First-principles data

the aqueous oxidation of the Ge-Ge bond of Ge(OH)3-GeH3 (a cluster model of germanium) by H2O2 with F⁻ (3 further explicit waters, etchant at 1 mol/L, its parts already together, multistep oxidation) was studied in ωB97M-V/SMD//B3LYP-D4 (remark: this method missed its lab check), where its electronic energy of the entrance-channel complex relative to the separated-reactant asymptote equals -57.0 kJ mol⁻¹, its ΔE_elec of TS1 (Ge–O formation, H transfer) vs. separated reactants equals -5.1 kJ mol⁻¹, its electronic energy of the adduct intermediate relative to the separated reactants equals -7.8 kJ mol⁻¹ and its electronic energy of the post-reactive complex measured from the reactants at infinite separation equals -423.3 kJ mol⁻¹.

Within ωB97M-V/SMD//B3LYP-D4, B–N bond breaking in the BN model cluster B(NH₂)(OH)–NHB(NH₂)₂ by HF in water (1 M etchant, 3 more waters treated explicitly, associative channel) (remark: this method missed its lab check) is found to have an electronic energy of the entrance-channel complex relative to the separated-reactant asymptote of -49.2 kJ mol⁻¹, an E_el(TS1, B-F formation) − E_el(separated reactants) of -31.9 kJ mol⁻¹, a first-intermediate (adduct) electronic energy relative to the free reactants of -89.8 kJ mol⁻¹, an E_el(TS2, H transfer) − E_el(separated reactants) of -49.2 kJ mol⁻¹, a relative electronic energy of the second intermediate (adduct, separated reactants set to zero) of -54.9 kJ mol⁻¹ and an electronic energy of the third transition state (hydrogen transfer) with respect to the separated reactants of -50.1 kJ mol⁻¹.